Crystal & Space group & Case & Functional & Result & experiment \\
\hline
CaGeN2(101) slab & No. 122 & terminated by half a plane of N, with Ca beneath, from the bulk band edges & r²SCAN & ionisation energy 3.51 eV & - \\
monoclinic tungsten(VI) oxide(010) slab & No. 14 & terminated by half a plane of O, with half a plane of O and W2O3 beneath, from the bulk band edges & r²SCAN & CBM depth below vacuum 6.21 eV & WO3 (P21/c): electron affinity = 6.4 eV \\